DFT results

H_i in the interfacial region of GeO2 on Ge(110), bonded to 2 Ge (charge +1) or 1 Ge (charge -1), 2.4 Å into Ge from interface 2 by r2SCAN (remark: one site in one model; shallow levels aren't counted) -> q for all E_F within the Ge band gap 1 e